{"compound": "the gas-phase reaction AlMe2(GeH3) → AlMe2 + GeH3", "method": "ωB97M-V//PBE0-D3(BJ)", "remark": "not checked against measurements", "enthalpy of bond dissociation at 298 K [kJ mol⁻¹]": 292.3, "ΔGr at 298 K and 1 bar [kJ mol⁻¹]": 254, "ΔGr at 500 K and 1 bar [kJ mol⁻¹]": 226, "ΔGr at 700 K and 1 bar [kJ mol⁻¹]": 199}
{"compound": "fluorinated m-ZrO2(-111), F areal density 18.0 × 10¹⁴ cm⁻²", "system": "reaction Zr(acac)3* + F* → Zr vacancy + ZrF(acac)3(g) at a top Zr atom (originally bonded to already come out onto the surface, 6.4 Å from its site, and has 6 F), rebuilt surface, 1.33 nm² simulation cell", "method": "r²SCAN+rVV10", "remark": "not checked against measurements; includes a rearrangement of the surface; the surface has many rebuilt forms, and lower ones may exist; the surface is metastable, as it has a lower form", "desorption energy of the volatile etch product [eV]": 3.89}